Calculated properties

Crystal, Symmetry, System, Theory, Remark, ΔE_sub [eV]
stannite-type copper cobalt germanium sulfide, -, "gallium at the germanium position, 1 out of 4", BEEF-vdW, not the ground state; doubtful: it includes the strain energy of another functional's geometry, -0.9
Sn4Ge2S3Te3, Pm, "arsenic at the tellurium position (next to 6 Sn), 1 out of 6", MACE-MPA-0 (machine-learned potential), -, 0.7
Y2InN, R-3m, "phosphorus at the nitrogen position, 1 out of 7", PBEsol, -, 1.0
LaNi4Cu, F-43m, "Cd substituting for Cu, 1 in 4", rMS-RPBEl, doubtful: it includes the strain energy of another functional's geometry, -0.6
MoNiP, Pnma, "chromium at the molybdenum position, 1 out of 8", r2SCAN, doubtful: it includes the strain energy of another functional's geometry, -0.2
Hf2ZrTaS8, Cm, "selenium at the sulfur position (site 6 of 8), 1 out of 16", r2SCAN+D3(BJ), -, 0.5
chalcopyrite silver aluminium diselenide, I-42d, "lead at the silver position, 1 out of 10", r2SCAN, -, 1.6
Zn3Al2Sn3N8, P-4, "scandium at the aluminum position (site 2 of 2), 1 out of 4", PBEsol, -, -0.4
β-indium(II) selenide, P63/mmc, "iridium at the selenium position, 1 out of 16", rVV10, doubtful, 3.4
Ca2AgAl7, C222, "cadmium at the aluminum position (site 4 of 5), 1 out of 21", LDA, doubtful: it includes the strain energy of another functional's geometry, 0.0
Sc2Fe3Al, P63/mmc, "zirconium at the scandium position, 1 out of 12", PBEsol, -, -0.2
VCoNi3Si7, Amm2, "gallium at the silicon position (site 3 of 5), 1 out of 14", PBEsol, -, 0.3
LaPdGa, P-6m2, "Al substituting for Ga, 1 in 12", PBEsol, -, 0.3
Ni5Sn7, I4mm, "bismuth at the tin position (site 3 of 3), 1 out of 21", r2SCAN, -, 0.9
BaMg2Sb2, C2/c, "selenium at the antimony position, 1 out of 16", LDA, doubtful: it includes the strain energy of another functional's geometry, -0.5
ZrPt5Sb, P4/mmm, "tantalum at the zirconium position, 1 out of 4", HSE06, -, 1.8